{"compound": "Ca₃Pd₃Zn₂", "space_group": "Cmcm, no. 63", "method": "r²SCAN", "average volume per atom [Å3/atom]": 21.1}
{"compound": "Mg₁₄ZnFeO₁₆", "space_group": "Pmmm, no. 47", "method": "r2SCAN+U", "average volume per atom [Å3/atom]": 9.4}
{"compound": "Zr₄In₂N", "space_group": "I4₁/amd, no. 141", "method": "r²SCAN", "average volume per atom [Å3/atom]": 19.6}
{"compound": "CaZr₂Ni₉", "space_group": "R3̄m, no. 166", "method": "r²SCAN", "average volume per atom [Å3/atom]": 13.4}